At the LDA level, perovskite CaTiO₃ with 3 Ca replaced by Y and 3 Ti by Al in a supercell of 8 formula units (one quasi-random cell, stress-free, space group P1, pseudocubic axes a ≤ b ≤ c) (remark: not checked against measurements; the perovskite cell's tilts and polarity may come from its cation order) shows an average bond angle at anions shared by neighboring octahedra of 152.4 degrees and a greatest deviation of any interaxial angle from 90° of 1.5 degrees.
According to PBEsol, perovskite CaTiO3 with 2 La for Ca and 2 Al for Ti in 8 formula units (one quasi-random cell, stress-free, space group P1, pseudocubic axes a ≤ b ≤ c) (remark: not checked against measurements; the perovskite cell's tilts and polarity may come from its cation order) has an average bond angle at anions shared by neighboring octahedra of 157.5 degrees and a greatest deviation of any interaxial angle from 90° of 0.3 degrees.
According to LDA, perovskite SrTiO3 with 4 Ca for Sr in 8 formula units (one quasi-random cell, (001) film at -2% biaxial strain, space group P42mc, pseudocubic axes a ≤ b) (remark: not checked against measurements; the perovskite cell's tilts and polarity may come from its cation order; for one orientation of the dopants) has an average bond angle at anions shared by neighboring octahedra of 159.6 degrees.
At the r²SCAN+rVV10 level, perovskite-phase SmAlO₃ (stress-free, space group Pnma, pseudocubic axes a ≤ b ≤ c) (remark: not checked against measurements) shows an average bond angle at anions shared by neighboring octahedra of 159.9 degrees and a greatest deviation of any interaxial angle from 90° of 0.1 degrees.
At the PBEsol level, Ba₃Zr₂O₇ in the Ruddlesden-Popper structure (stress-free, space group Cmcm, the ideal Ruddlesden-Popper cell's axes a ≤ b) (remark: not checked against measurements; functionals give different space groups) shows an average bond angle at anions shared by neighboring octahedra of 175.3 degrees and a greatest deviation of any interaxial angle from 90° of 0.1 degrees.
At the LDA level, Sr₃Ti₂O₇ in the Ruddlesden-Popper structure (stress-free, space group I4/mmm, the ideal Ruddlesden-Popper cell's axes a ≤ b) (remark: not checked against measurements) shows an average bond angle at anions shared by neighboring octahedra of 178.5 degrees.
At the PBEsol level, perovskite-phase SrTiO₃ (stress-free, space group R3c, pseudocubic axes a ≤ b ≤ c) (remark: not checked against measurements; its symmetry isn't settled) shows an average bond angle at anions shared by neighboring octahedra of 170.4 degrees and a greatest deviation of any interaxial angle from 90° of 0.1 degrees.
According to PBEsol, perovskite SrTiO₃ with 4 Sr replaced by Ca in a supercell of 8 formula units (one quasi-random cell, (001) film clamped to the lattice of SrVO3, space group Pm, pseudocubic axes a ≤ b) (remark: not checked against measurements; the perovskite cell's tilts and polarity may come from its cation order; for one orientation of the dopants) has an average bond angle at anions shared by neighboring octahedra of 160.3 degrees.